Computed values

Compound	Space group	Theory	ħω_p [eV]	Root mean square (RMS) electron velocity on the Fermi surface [×10⁵ m/s]	Figure of merit ρ<sub>0λ</sub> [×10⁻¹⁶ Ω m²]	Minimum plasma energy ħω_p [eV]	Highest plasma frequency ω<sub>p</sub> in any direction [eV]	ρλ product along the best axis [×10⁻¹⁶ Ω m²]
intermetallic Zr<sub>6</sub>IrAu	I4/mmm, No. 139	DFT-r2SCAN	3.38	3.65	17.0	2.99	3.55	15.3
intermetallic TaVMn<sub>2</sub>	P4/mmm, No. 123	DFT-r2SCAN	4.20	5.89	17.3	4.10	4.25	17.2
strontium palladium platinum germanide (Sr<sub>2</sub>Pd<sub>4</sub>PtGe<sub>3</sub>)	P-4m2, No. 115	DFT-r2SCAN	4.68	5.40	12.5	3.27	5.24	10.3
Sr2MgPd4In3	P-4m2	DFT-r2SCAN	4.72	6.58	15.2	3.95	5.07	12.9
calcium palladium silicide (CaPd<sub>5</sub>Si<sub>2</sub>)	Immm, No. 71	DFT-r2SCAN	4.37	5.79	15.9	3.29	5.95	9.05
intermetallic La<sub>2</sub>PdAu	P2<sub>1</sub>/m, No. 11	DFT-r2SCAN	4.09	4.30	13.8	3.69	4.44	11.9
Co4GeB	Pnma	DFT-r2SCAN	1.82	1.67	26.7	1.06	2.76	12.2
TbNi4Si	#65	DFT-r2SCAN	4.43	4.14	11.2	3.84	5.06	9.57
Ca2Ni4ZnAs3	P-4m2	DFT-r2SCAN	4.00	4.15	13.5	3.32	4.29	11.5
intermetallic SmAgPb	P6<sub>3</sub>mc, No. 186	DFT-r2SCAN	1.74	4.81	91.2	1.21	1.95	76.8
intermetallic Nb<sub>6</sub>WMo	Amm2, No. 38	DFT-r2SCAN	7.03	5.60	6.16	6.32	8.09	4.81
Ag5Au6Ge	Immm	DFT-r2SCAN	5.97	9.03	13.0	5.77	6.12	12.3
MgAu3	P63/mmc	DFT-r2SCAN	7.32	11.5	11.0	6.90	8.10	9.47
intermetallic Ni<sub>2</sub>Pd<sub>2</sub>Pt	Immm, No. 71	DFT-r2SCAN	5.47	3.77	8.25	4.56	6.32	6.47
MgPd14In	P4/mmm	DFT-r2SCAN	4.60	3.47	9.77	4.08	4.84	9.01
La<sub>4</sub>As<sub>2</sub>PTe	P2/m, No. 10	r²SCAN+rVV10	3.29	6.95	31.7	3.19	3.40	30.2
Y<sub>5</sub>AsSe<sub>4</sub>	Immm, No. 71	DFT-r2SCAN	5.44	7.68	13.6	5.17	5.91	11.9
barium zirconium selenide (BaZr<sub>3</sub>Se<sub>6</sub>)	P2<sub>1</sub>/m, No. 11	r²SCAN+rVV10	1.13	2.07	87.2	0.46	1.76	38.3
intermetallic PdAg<sub>5</sub>Au<sub>2</sub>	Cm, No. 8	DFT-r2SCAN	6.65	11.0	12.7	6.45	6.97	11.7
intermetallic Mn<sub>2</sub>Rh<sub>9</sub>Ir	P4/mmm, No. 123	DFT-r2SCAN	4.48	3.20	8.49	3.35	4.95	7.01
La2Ir4AuAs3	P-4m2	DFT-r2SCAN	3.02	4.83	26.6	2.31	3.31	21.8
Nb3PdC	Cmcm	DFT-r2SCAN	3.20	2.82	14.6	2.75	3.91	10.6
barium copper antimonide (BaCuSb)	P-6m2, No. 187	r²SCAN+rVV10	0.50	2.20	577	0.30	0.58	486
lanthanum manganese sulfide (LaMnS<sub>3</sub>)	Pnma, No. 62	DFT-r2SCAN	0.62	1.79	245	0.48	0.70	187